Relaxed structures from a DFT study of the recoil ejection of AlF from the surface of fluorinated α-Al2O3(0001), with 15.3 bridging F per nm², then modified (O replaced by 2 F: 0.7 per nm²)

They can include metastable forms, forms that only their symmetry keeps from distorting, and reference structures, such as a clean host or a free molecule. Many lattices were held, and may come from another functional. Learned potentials proposed many of the starting structures, and made any amorphous part.

A slab (42 Al, 44 F and 41 O atoms), relaxed in r2SCAN with the first 28 atoms held:
127
Lattice="12.5758 0 0 -6.2879 10.891 0 0 0 22.7" pbc="T T F"
F 10.91 0.639 2
F 1.387 1.123 2.001
F 3.873 1.349 2.001
F 6.419 2.195 2.001
F 9.472 2.679 2
F -0.618 2.905 2
F 1.928 3.751 2
F 4.981 4.235 2
F 7.466 4.461 2
F -2.563 5.307 2
F 0.489 5.791 2
F 2.975 6.017 2
F 5.521 6.863 2
F -4.002 7.347 2
F -1.516 7.573 2
F 1.03 8.419 2.001
F 4.082 8.903 2
F 6.568 9.129 2
F -3.462 9.975 2
F -0.409 10.459 2
F 2.077 10.684 2
Al 5.391 1.038 2.824
Al 0.899 2.593 2.824
Al 8.984 4.149 2.824
Al 4.492 5.705 2.824
Al 0.001 7.261 2.824
Al -4.491 8.817 2.824
Al 3.594 10.373 2.824
Al 2.695 0.515 3.148
Al 10.777 2.076 3.147
Al 1.787 5.186 3.143
Al -2.698 6.743 3.147
Al 0.896 9.856 3.149
Al 6.296 3.642 3.163
Al 5.399 8.289 3.159
O 7.881 3.164 4.035
O 8.728 5.58 4.048
O -3.095 8.355 4.034
O 4.279 0.085 4.066
O 6.775 0.553 4.066
O 9.607 0.917 4.068
O -0.214 1.633 4.068
O 2.282 2.108 4.066
O 5.114 2.488 4.068
O 10.375 3.658 4.064
O 0.619 4.036 4.067
O 3.368 4.731 4.057
O 5.867 5.259 4.102
O -1.109 6.302 4.066
O 1.385 6.777 4.064
O 4.194 7.145 4.071
O 6.956 7.838 4.095
O -0.275 8.704 4.066
O 2.482 9.414 4.069
O 4.979 9.887 4.074
O -4.777 10.259 4.068
Al 12.571 0.004 4.882
Al 8.083 1.554 4.879
Al 3.588 3.091 4.883
Al -0.909 4.668 4.881
Al 2.674 7.787 4.88
Al -1.802 9.338 4.877
Al 7.289 6.194 5.003
Al 5.399 1.039 5.426
Al 0.89 2.603 5.425
Al 8.971 4.133 5.414
Al 4.421 5.67 5.352
Al -0.02 7.265 5.426
Al -4.493 8.812 5.418
Al 3.59 10.38 5.426
O 7.45 4.738 6.145
O 8.358 0.112 6.248
O 1.112 0.969 6.247
O 3.879 1.685 6.241
O 6.7 2.045 6.238
O 9.198 2.507 6.236
O -0.627 3.235 6.247
O 2.206 3.597 6.245
O 4.699 4.112 6.243
O -2.307 5.145 6.237
O 0.205 5.637 6.246
O 2.968 6.338 6.244
F 5.646 6.769 6.228
O 8.308 7.219 6.171
O -1.54 7.897 6.235
O 1.306 8.263 6.243
O -3.19 9.835 6.234
O -0.688 10.298 6.244
O 11.189 0.486 6.253
O 3.816 8.748 6.264
O 6.557 9.444 6.27
Al 6.334 3.717 7.096
Al -2.81 6.738 7.105
Al 2.707 0.526 7.161
Al 10.769 2.089 7.165
Al 1.782 5.184 7.169
Al 5.39 8.361 7.209
Al 0.888 9.863 7.169
Al 0.008 0.036 7.479
Al 8.069 1.579 7.473
Al 3.618 3.127 7.478
Al -0.926 4.7 7.474
Al 2.689 7.783 7.471
Al -1.814 9.314 7.467
F 7.053 0.413 8.315
F 9.585 1.265 8.316
F -0.495 1.493 8.317
F 2.596 1.962 8.313
F 5.152 2.855 8.283
F 7.605 3.082 8.291
F -1.94 3.528 8.311
F 0.592 4.38 8.316
F 3.097 4.585 8.316
F -1.451 6.164 8.284
F 1.677 6.626 8.317
F 4.23 7.47 8.31
F -2.884 8.174 8.293
F -0.294 9.02 8.308
F 2.201 9.245 8.316
F 5.274 9.768 8.35
F -4.772 10.6 8.319
F -2.286 10.791 8.309
F 6.101 5.121 8.352
F 8.698 5.878 8.413
F 6.686 7.71 8.351
Al 7.175 6.231 9.086
F 7.132 6.269 10.713
